Calculated properties

Within GGA-PBEsol, GeNiSi (#216) (ε_biax = +2% in the (001) plane, all other strains zero) is found to have a D(E) averaged from about 0.2 eV below to about 0.2 eV above EF of 0.346 states/eV per atom, a mean carrier speed at the Fermi energy of 7.542 10⁵ m/s, a total energy per atom referenced to zero strain of 9.797 meV atom⁻¹ and a mean in-plane normal stress in the tension-positive convention of 5.493 GPa.

HfZrMo4 (F-43m) (at 5 GPa) was studied in GGA-PBEsol, where its D(E) averaged from about 0.2 eV below to about 0.2 eV above EF equals 0.534 states/eV per atom.

Within rev-vdW-DF2, CuSn2GeO4 (#8) is found to have a D(E) averaged from about 0.2 eV below to about 0.2 eV above EF of 0.454 states/eV per atom, a degree of spin polarisation around EF of -7.10 % and a maximum spin magnetic moment on a single atom of 0.193 μ_B.

P (phosphorus) (#64) (at p = 0.5 GPa) was studied in optB86b-vdW, where its D(E) averaged from about 0.2 eV below to about 0.2 eV above EF equals 0.032 states/eV per atom.

CrS (P63/mmc) was studied in DFT-LDA (remark: not the ground state), where its D(E) averaged from about 0.2 eV below to about 0.2 eV above EF equals 0.928 states/eV per atom, its mean carrier speed at the Fermi energy equals 2.887 10⁵ m/s, its degree of spin polarisation around EF equals 3.15 % and its maximum spin magnetic moment on a single atom equals 1.896 μ_B. Experimentally, CrS (monoclinic, C2/c) has an ordered moment of 3.4 μB (for Cr, neutron diffraction).

Within GGA-PBE, BNbC2 (R3m) is found to have a D(E) averaged from about 0.2 eV below to about 0.2 eV above EF of 0.086 states/eV per atom.

AuCuSn2 (#164) was studied in RPBE, where its D(E) averaged from about 0.2 eV below to about 0.2 eV above EF equals 0.318 states/eV per atom and its mean carrier speed at the Fermi energy equals 11.42 10⁵ m/s.

LuAuGe (P63mc) (+0.75% uniaxial strain along [11-20]) was studied in GGA-PBE (remark: doubtful), where its D(E) averaged from about 0.2 eV below to about 0.2 eV above EF equals 0.150 states/eV per atom.

Within GGA-PBEsol, WTiO4 (Cmmm) is found to have a D(E) averaged from about 0.2 eV below to about 0.2 eV above EF of 0.615 states/eV per atom.

HfZrSe2Te2 (Pm) was studied in PBE+D3(BJ), where its D(E) averaged from about 0.2 eV below to about 0.2 eV above EF equals 0.211 states/eV per atom.

TiVGe2 (#25) (sheared by +2.25% between the [001] and [010] axes) was studied in GGA-PBE, where its D(E) averaged from about 0.2 eV below to about 0.2 eV above EF equals 0.671 states/eV per atom, its mean carrier speed at the Fermi energy equals 3.892 10⁵ m/s, its total energy per atom referenced to zero strain equals 2.337 meV atom⁻¹ and its shearing stress (τ) equals 2.169 GPa.

Within MS2, KScNb2O6 (#123) is found to have a D(E) averaged from about 0.2 eV below to about 0.2 eV above EF of 0.491 states/eV per atom.